First-principles data

| Compound | Space group | Method | Remark | Share of the equilibrium shape on its main form of face [%] |
|---|---|---|---|---|
| AlCoSc | Amm2 | r2SCAN | 29% if the elements aren't told apart | 20 |
| chalcopyrite cadmium tin diarsenide | - | r²SCAN+rVV10 | 41% if the elements aren't told apart | 28 |
| C₆Nb₅Ta | C2/m | r2SCAN | 100% if the elements aren't told apart | 67 |
| C₄Hf₈N₃ | C2/m | r2SCAN | 100% if the elements aren't told apart | 33 |
| PbSc₃Te₂ | Immm | r²SCAN+rVV10 | 82% if the elements aren't told apart | 50 |
| CrV₅ | Cmmm | r2SCAN | 46% if the elements aren't told apart | 34 |
| Mn6GeSi | C2/m | r2SCAN | 75% if the elements aren't told apart | 41 |
| Pd₅Rh₆ | P1̄ | r2SCAN | 37% if the elements aren't told apart | 20 |